DFT results

r²SCAN with HSE06 band edges gives F vacancy in AgZnAlF6 (P-31c) (in the growth that favours it most) a formation energy with Fermi level at valence band top (charge +1) of 0.09 eV, a formation energy with Fermi level at valence band top (charge 0) of 3.25 eV and a formation energy with Fermi level at valence band top (charge -1) of 6.20 eV.

r²SCAN predicts that Cu2Lu(011) (Imma) (Cu termination above LuCu) has a surface energy of 1.36 J/m2.

r²SCAN gives Be2KB3O7(001) (C2/c) (O termination above Be) a filled surface states above valence top of 0.24 eV and a tensile surface stress averaged over directions of 0.2 N/m.

r²SCAN+U+rVV10 gives CoAgF6(12-1) (P-1) (0.5 F (out of AgCoF2) termination above 0.5 F (out of 2 F), 0.5 F (out of 2 F), a half layer of AgCoF2, 1.5 F (out of 2 F), 1.5 F (out of 2 F), AgCoF1.5 (out of AgCoF2) and 2 F) a moment within spheres of topmost atoms (Co) of 2.89 μB.

HSE predicts that the (201) surface of Mn2SnS4 (Cmmm) (ending in Mn2SnS4 over Mn2SnS4, from the bulk band edges) has an ionization potential of 6.11 eV.

HSE gives the (0001) surface of TaNS (R-3m) (ending in S over Ta, from the bulk band edges) an ionization potential of 6.94 eV.

r²SCAN+rVV10 predicts that the (001) surface of BaCaSiS4 (P21/m) (ending in Ba over S) has an outer atoms move out from slab middle (Ba) of -0.30 Å.

r²SCAN on a learned potential's paths predicts that O migration by the vacancy mechanism in K3NaPu2O6 (C2/c) (charge: -2, path: the easiest that leads in all three directions) has a migration barrier in all three directions of 2.75 eV.

HSE predicts that the V_O defect in Al5Bi3O12 (Ia-3d) (remark: further charges may be stable) has a transition level above valence band (+2/0) of 2.55 eV, a transition level below conduction band (+2/0) of 1.81 eV, a transition level above valence band (0/-2) of 3.23 eV and a transition level below conduction band (0/-2) of 1.13 eV.

r²SCAN+rVV10 with HSE06 band edges gives Zn-site vanadium in ordered Cd0.75Zn0.25Te (P-43m) (in the growth limit that most favours this defect) a formation energy with Fermi level in mid gap of 1.07 eV.

HSE gives MgLa2O4(101) (I4/mmm) (O termination above La, from the bulk band edges) an ionization potential of 5.27 eV.

HSE gives Ba vacancy in Ba2OSe (Pmn21) (site 2a at 0 0.07 0) a transition level above valence band (+2/0) of 0.41 eV, a transition level below conduction band (+2/0) of 2.49 eV, a transition level above valence band (0/-2) of 0.92 eV and a transition level below conduction band (0/-2) of 1.98 eV.